With GGA-PBEsol, we obtain for HgMg2SeTe2 [P3m1] a CBM effective mass of 0.06 m_0. Calculations on fluorite-type PtSn2 [Fm-3m] with GGA-PBEsol yield a c44 of 23.67 GPa, a Hill-averaged Poisson ratio of 0.383, a polycrystalline longitudinal sound velocity of 3.646 km s⁻¹, a speed of sound (shear waves, polycrystal) of 1.586 km s⁻¹ and a Debye temperature from elastic constants of 189.2 K.